DFT results

compound; system; theory; remark; result
cyclo[C(CHC)CHCCHCHCH]* + * → cyclo[C(CHC)CCCHCHCH]* + H* over Ru(0001); -; r²SCAN+rVV10//rev-vdW-DF2; the same calculation in rev-vdW-DF2 missed its lab check; activation energy (Ea) relative to the adsorbed reactant state 0.91 eV
the reaction SiBr(CH3)3* → Si(CH3)3* + Br* on Mo(110); -; optB88-vdW//rev-vdW-DF2; the same calculation in rev-vdW-DF2 missed its lab check; "activation energy (Ea) relative to the adsorbed reactant state 0.29 eV; ETS − E(gas-phase reactant) -0.59 eV"
dissociation of adsorbed AlHCl into adsorbed AlCl and H on the Al/Co-terminated CoAl(110) surface; -; r²SCAN+rVV10//rev-vdW-DF2; "the same calculation in rev-vdW-DF2 missed its lab check; the slab's lower magnetic state isn't used"; activation energy (Ea) relative to the adsorbed reactant state 0.02 eV
decomposition of surface-bound CH3C(O)CCCH2 to CH3CCCCH2* and O* on Ru/Si-terminated CsCl-type RuSi (110); -; rev-vdW-DF2; this method missed its lab check; activation energy (Ea) relative to the adsorbed reactant state 1.15 eV
reaction ZrCpCl2* → ZrCl2* + (Cp)* on Si-terminated ZrSi2(021) (axes c < a < b); -; optB88-vdW//rev-vdW-DF2; "the same calculation in rev-vdW-DF2 missed its lab check; close to its periodic image, so may depend on the cell's size; the barrier may be too low, as DFT didn't follow the whole path; a much lower path may exist"; activation energy (Ea) relative to the adsorbed reactant state 2.01 eV
dissociation of Zn(acac)* into Zn* and acac* on Rh(111); acac: acetylacetonate; rev-vdW-DF2; this method missed its lab check; activation energy (Ea) relative to the adsorbed reactant state 0.36 eV
breakdown of Al(CH2CHCH2)(CH3)2 already adsorbed on Al/Ir-terminated IrAl(110) into Al(CH3)2* and CH2CHCH2*; -; rev-vdW-DF2; this method missed its lab check; "activation energy (Ea) relative to the adsorbed reactant state 0.43 eV; ETS − E(gas-phase reactant) -2.39 eV"
the reaction CH3C(CH2)NCHC* → CH3C(CH)NCHC* + H* on Si-terminated CoSi2(111); -; r²SCAN+rVV10//rev-vdW-DF2; the same calculation in rev-vdW-DF2 missed its lab check; activation energy (Ea) relative to the adsorbed reactant state 0.24 eV